Computed values

Formula	Symmetry	Theory	Density of states within about 0.2 eV of the Fermi level [states/eV per atom]
trigonal Ti2CF2	P-3m1	r²SCAN+D3(BJ)	0.354